InSiO₃ (P3̄1m), N at the O position
functional: r2SCAN with HSE06 band edges
zero phonon line (electron capture at charge 0): 2.30 eV
relaxation energy (electron capture at charge 0): 1.16 eV
mean phonon energy (electron capture at charge 0): 70 meV
lower bound on the Huang Rhys factor (electron capture at charge 0): 16.7
classical barrier to nonradiative capture (electron capture at charge 0): 0.28 eV
emission peak if radiative (electron capture at charge 0): 1.13 eV

PdAuF₅ (P1̄), (010) facet, terminated by half a plane of Au, with F beneath
functional: r²SCAN
empty surface states below conduction bottom: 0.21 eV
tensile surface stress averaged over directions: 0.9 N/m